We ran harmonic transition-state theory on optB88-vdW//rev-vdW-DF2 on CHCH<sub>2</sub>CCCHCHC(ads) → CHCHCCCHCHC(ads) + H(ads) on the Ir(211) surface (remark: the same calculation in rev-vdW-DF2 missed its lab check on barriers) and found that its log10 of the forward rate constant in s⁻¹ at 200 °C is 8.3, its log10 of the forward rate constant in s⁻¹ at 300 °C is 9.3, its log10 of the forward rate constant in s⁻¹ at 400 °C is 10.0 and its log10 of the reverse reaction rate per site in s⁻¹ at unit coverages and 300 °C is 4.6.
When the reaction Ru(cymene)(tmm)* + O* → Ru(cymene)* + CH2C(CH2)CH2O* on Ru(0001) (cymene: p-cymene, tmm: trimethylenemethane) is calculated with harmonic transition-state theory on RPBE//rev-vdW-DF2 (remark: the path may rise further; only an estimate, as no saddle converged), the lg(k<sub>f</sub>/s⁻¹) at 200 °C, site-normalised, unit coverages is 13.0, the lg(k<sub>f</sub>/s⁻¹) at 300 °C, site-normalised, unit coverages is 13.1, the lg(k<sub>f</sub>/s⁻¹) at 400 °C, site-normalised, unit coverages is 13.1 and the log10 of the reverse reaction rate per site in s⁻¹ at unit coverages and 300 °C is -4.0.
We ran harmonic transition-state theory on RPBE//rev-vdW-DF2 on SiH<sub>3</sub>N(CH<sub>3</sub>)<sub>2</sub>* decomposition to N(CH<sub>3</sub>)<sub>2</sub>* + SiH<sub>3</sub>* on an Ni-terminated δ-Ni<sub>2</sub>Si(100) slab with axes labelled so that b < a < c (remark: it probably has a faster way to split) and found that its log10 of the forward rate constant in s⁻¹ at 200 °C is 1.7, its log10 of the forward rate constant in s⁻¹ at 300 °C is 3.7, its log10 of the forward rate constant in s⁻¹ at 400 °C is 5.1, its log10 of the reverse reaction rate per site in s⁻¹ at unit coverages and 300 °C is 3.1 and its log10 of the reactive sticking coefficient at 300 °C is -5.5.
When the reaction Ti(CH3CH(CH2)CH3)(N(CH3)2)2Cl* + H* → Ti(N(CH3)2)2Cl* + CH3CH(CH3)CH3* on Al-terminated γ-TiAl(110) is calculated with harmonic transition-state theory on rev-vdW-DF2 (remark: this method missed its lab check on barriers), the lg(k<sub>f</sub>/s⁻¹) at 200 °C, site-normalised, unit coverages is 3.5, the lg(k<sub>f</sub>/s⁻¹) at 300 °C, site-normalised, unit coverages is 5.2, the lg(k<sub>f</sub>/s⁻¹) at 400 °C, site-normalised, unit coverages is 6.4 and the log10 of the reverse reaction rate per site in s⁻¹ at unit coverages and 300 °C is -1.8.
We ran harmonic transition-state theory on r²SCAN+rVV10//rev-vdW-DF2 on the reaction RhCp(CO)2* → Rh(CO)2* + (Cp)* on Rh(111) (remark: the same calculation in rev-vdW-DF2 missed its lab check on barriers; it probably has a faster way to split; DFT didn't follow the whole path; the slab's lower magnetic state isn't used) and found that its log10 of the forward rate constant in s⁻¹ at 200 °C is 8.6, its log10 of the forward rate constant in s⁻¹ at 300 °C is 9.3, its log10 of the forward rate constant in s⁻¹ at 400 °C is 9.8, its log10 of the reverse reaction rate per site in s⁻¹ at unit coverages and 300 °C is 0.9 and its log10 of the reactive sticking coefficient at 300 °C is 0.0.
We ran harmonic transition-state theory on optB88-vdW//rev-vdW-DF2 on the reaction Al(CH3CH(CH2)CH3)2(Cp)* → Al(CH3CH(CH2)CH3)(Cp)* + CH3CH(CH2)CH3* on Al/Co-terminated CoAl(110) (remark: the same calculation in rev-vdW-DF2 missed its lab check on barriers) and found that its log10 of the forward rate constant in s⁻¹ at 200 °C is 7.9, its log10 of the forward rate constant in s⁻¹ at 300 °C is 8.7, its log10 of the forward rate constant in s⁻¹ at 400 °C is 9.3 and its log10 of the reactive sticking coefficient at 300 °C is 0.0.
When splitting of chemisorbed CNH into adsorbed CN and a hydrogen adatom on Si-terminated NbSi<sub>2</sub>(10-12) is calculated with harmonic transition-state theory on optB88-vdW//rev-vdW-DF2 (remark: the same calculation in rev-vdW-DF2 missed its lab check on barriers; the surface itself rearranges), the log10 of the forward rate constant in s⁻¹ at 200 °C is 0.9, the log10 of the forward rate constant in s⁻¹ at 300 °C is 3.2, the log10 of the forward rate constant in s⁻¹ at 400 °C is 4.8 and the log10 of the reverse reaction rate per site in s⁻¹ at unit coverages and 300 °C is 3.6.
When the reaction Mo(N(CH3)2)3(NH2)* → Mo(N(CH3)2)2(NH2)* + N(CH3)2* on Mo/N-terminated β-Mo2N(001) is calculated with harmonic transition-state theory on rev-vdW-DF2 (remark: this method missed its lab check on barriers; the barrier may be too low, as DFT didn't follow the whole path), the log10 of the forward rate constant in s⁻¹ at 200 °C is 5.0, the log10 of the forward rate constant in s⁻¹ at 300 °C is 6.2, the log10 of the forward rate constant in s⁻¹ at 400 °C is 7.0 and the log10 of the reverse reaction rate per site in s⁻¹ at unit coverages and 300 °C is 3.6.
When HCHO(ads) → HCO(ads) + H(ads) on the Mo(321) surface is calculated with harmonic transition-state theory on rev-vdW-DF2 (remark: this method missed its lab check on barriers), the log10 of the forward rate constant in s⁻¹ at 200 °C is 9.1, the log10 of the forward rate constant in s⁻¹ at 300 °C is 9.8, the log10 of the forward rate constant in s⁻¹ at 400 °C is 10.4, the log10 of the reverse reaction rate per site in s⁻¹ at unit coverages and 300 °C is 5.3 and the log10 of the reactive sticking coefficient at 300 °C is 0.0.
We ran harmonic transition-state theory on RPBE//rev-vdW-DF2 on SiH<sub>2</sub>OC(CH<sub>3</sub>)(CHC(CH<sub>3</sub>)(O))* → acac* + SiH<sub>2</sub>* on the Si-terminated IrSi(011) surface (b < a < c) (acac: acetylacetonate) (remark: the saddle is mainly another motion than the bond's breaking) and found that its log10 of the forward rate constant in s⁻¹ at 200 °C is 3.7, its log10 of the forward rate constant in s⁻¹ at 300 °C is 5.6, its log10 of the forward rate constant in s⁻¹ at 400 °C is 7.0 and its log10 of the reverse reaction rate per site in s⁻¹ at unit coverages and 300 °C is 12.1.
We ran harmonic transition-state theory on optB88-vdW//rev-vdW-DF2 on splitting of chemisorbed SiHI<sub>2</sub> into adsorbed SiHI and an iodine adatom on Si-terminated MoSi<sub>2</sub>(112) with the tetragonal structure (remark: the same calculation in rev-vdW-DF2 missed its lab check on barriers) and found that its log10 of the forward rate constant in s⁻¹ at 200 °C is 10.8, its log10 of the forward rate constant in s⁻¹ at 300 °C is 11.0, its log10 of the forward rate constant in s⁻¹ at 400 °C is 11.2 and its log10 of the reverse reaction rate per site in s⁻¹ at unit coverages and 300 °C is 7.4.
When bond cleavage in Ta(NH<sub>3</sub>)Br<sub>5</sub>* yielding Ta(NH<sub>2</sub>)Br<sub>5</sub>* + H* on ε-TaN(10-11) terminated by N atoms is calculated with harmonic transition-state theory on r²SCAN+rVV10//rev-vdW-DF2 (remark: the same calculation in rev-vdW-DF2 missed its lab check on barriers), the log10 of the forward rate constant in s⁻¹ at 200 °C is 11.0, the log10 of the forward rate constant in s⁻¹ at 300 °C is 11.2, the log10 of the forward rate constant in s⁻¹ at 400 °C is 11.5 and the log10 of the reverse reaction rate per site in s⁻¹ at unit coverages and 300 °C is -3.8.
When AlHCl<sub>2</sub>(ads) → AlHCl(ads) + Cl(ads) on the W(110) surface is calculated with harmonic transition-state theory on RPBE//rev-vdW-DF2, the log10 of the forward rate constant in s⁻¹ at 200 °C is 12.3, the log10 of the forward rate constant in s⁻¹ at 300 °C is 12.3, the log10 of the forward rate constant in s⁻¹ at 400 °C is 12.4, the log10 of the reverse reaction rate per site in s⁻¹ at unit coverages and 300 °C is 9.1 and the log10 of the reactive sticking coefficient at 300 °C is 0.0.
We ran harmonic transition-state theory on RPBE//rev-vdW-DF2 on splitting of chemisorbed Ta(CH<sub>3</sub>) into adsorbed Ta(CH<sub>2</sub>) and a hydrogen adatom on Si-terminated TaSi<sub>2</sub>(10-12) (remark: the barrier may be too low, as DFT didn't follow the whole path) and found that its log10 of the forward rate constant in s⁻¹ at 200 °C is -0.3, its log10 of the forward rate constant in s⁻¹ at 300 °C is 1.8, its log10 of the forward rate constant in s⁻¹ at 400 °C is 3.2 and its log10 of the reverse reaction rate per site in s⁻¹ at unit coverages and 300 °C is 7.0.
We ran harmonic transition-state theory on RPBE//rev-vdW-DF2 on the elementary step CH<sub>3</sub>N(CH<sub>2</sub>)CH<sub>2</sub>C(CH<sub>2</sub>)O* + * → CH<sub>2</sub>C(CH<sub>2</sub>)O* + CH<sub>3</sub>NCH<sub>2</sub>* on Cu(111) and found that its log10 of the forward rate constant in s⁻¹ at 200 °C is 3.3, its log10 of the forward rate constant in s⁻¹ at 300 °C is 5.2, its log10 of the forward rate constant in s⁻¹ at 400 °C is 6.5 and its log10 of the reverse reaction rate per site in s⁻¹ at unit coverages and 300 °C is -0.1.
When the reaction cyclo[C(CH<sub>2</sub>CH<sub>3</sub>)CH<sub>2</sub>CH<sub>2</sub>CH<sub>2</sub>CH<sub>2</sub>]* → cyclo[C(CH<sub>2</sub>CH<sub>3</sub>)CH<sub>2</sub>CH<sub>2</sub>CH<sub>2</sub>CH]* + H* on Al-terminated RuAl(100) is calculated with harmonic transition-state theory on r²SCAN+rVV10//rev-vdW-DF2 (remark: the same calculation in rev-vdW-DF2 missed its lab check on barriers), the log10 of the forward rate constant in s⁻¹ at 200 °C is 1.8, the log10 of the forward rate constant in s⁻¹ at 300 °C is 3.9, the log10 of the forward rate constant in s⁻¹ at 400 °C is 5.3 and the log10 of the reverse reaction rate per site in s⁻¹ at unit coverages and 300 °C is 6.8.